PBE gives cubic SnCoLa2O6 (space group Fm-3m, No. 225) (external pressure of 10 GPa) a net magnetic moment of 0.01 μB per atom.
PW91 gives Co2Pd (space group Immm) (+3% biaxial strain in the (001) plane) a net magnetic moment of 1.28 μB per atom.
PBE predicts that monoclinic Ni4PtCoFe4 (space group Pm, No. 6) ((001) in-plane biaxial strain of +1.5%) has a net magnetic moment of 1.55 μB per atom.
LDA predicts that orthorhombic Ni2PtFe (space group Cmmm, No. 65) has a net magnetic moment of 1.09 μB per atom.
PBE+U predicts that orthorhombic V2TiTlF10 (space group Fdd2, No. 43) has a net magnetic moment of 0.00 μB per atom.
PBE+U gives an ultrathin sheet of NiCuO4 (in-plane εxx = εyy = +1%) a net magnetic moment of 0.17 μB per atom.
PBE predicts that orthorhombic NiFeB2 (space group Amm2, No. 38) (+1.2% uniaxial deformation along [010]) has a net magnetic moment of 0.28 μB per atom.
HSE06 predicts that RuWO5 (space group I4mm) has a net magnetic moment of 0.29 μB per atom.
LDA predicts that tetragonal Ni2MnSb (space group P4/mmm, No. 123) (ordered P4/mmm structure with 33% unlike-atom pairs) has a net magnetic moment of 0.93 μB per atom. Experimentally, Ni2MnSb (L21, Fm-3m) has a saturation moment per atom of 0.88 μB (spontaneous magnetisation at 4.2 or 5 K).
r2SCAN predicts that tetragonal VMg2O4 (space group I41/amd, No. 141) has a net magnetic moment of 0.14 μB per atom.
PW91 gives cubic perovskite SRO (remark: not the ground state) a net magnetic moment of 0.39 μB per atom. As measured, SrRuO3 (Pnma) has a saturation moment per atom of 0.32 μB.
PBE+U predicts that rhombohedral FeVO3 (space group R-3, No. 148) has a net magnetic moment of 0.60 μB per atom. Experiment gives FeVO3 (phase not stated) a saturation moment per atom of 0.03 μB (4.2 K, at 11 kG, weak net moment, vibrating coil magnetometer).
rSCAN gives tetragonal MoSi3O8 (space group P-4m2, No. 115) (external pressure of 12 GPa) a net magnetic moment of 0.04 μB per atom.
optB88-vdW predicts that monoclinic Co2RhIr (space group Cm, No. 8) (+1% uniaxial deformation along [010]) has a net magnetic moment of 0.58 μB per atom.
PBE predicts that orthorhombic Ni4Mn2Mo2P3 (space group Pmmn, No. 59) has a net magnetic moment of 0.00 μB per atom.
PBE predicts that tetragonal Ni2PtPd (space group P4mm, No. 99) has a net magnetic moment of 0.47 μB per atom.
PBE gives orthorhombic CoMnAs (space group Pnma, No. 62) a net magnetic moment of 1.04 μB per atom.
HSE06 predicts that an ultrathin sheet of VTe2 (vanadium ditelluride) has a net magnetic moment of 0.45 μB per atom.
SCAN predicts that rhombohedral AlFeBi2O6 (space group R3, No. 146) (+2.4% uniaxial deformation along [1-100]) (remark: not the ground state) has a net magnetic moment of 0.50 μB per atom.
r2SCAN predicts that trigonal NiAgCo (space group P3m1, No. 156) (remark: doubtful) has a net magnetic moment of 0.00 μB per atom.
LDA gives trigonal VGaCSi (space group P3m1, No. 156) a net magnetic moment of 0.11 μB per atom.
PBE+U predicts that monoclinic Co2MnK2O4 (space group Cc, No. 9) has a net magnetic moment of 0.00 μB per atom.
LDA predicts that tetragonal Co8MoNb3 (space group P-4m2, No. 115) (external pressure of 3 GPa) has a net magnetic moment of 0.00 μB per atom.
PBE predicts that trigonal TiPbCSn (space group P3m1, No. 156) has a net magnetic moment of 0.30 μB per atom.